- NbB2 (11-20)/HgCdO2 (100): r2SCAN+rVV10 with HSE06 band edges (remark: this method failed a lab check: a barrier's change between two metals on one substrate) electron barrier 0.12 eV, hole barrier 1.73 eV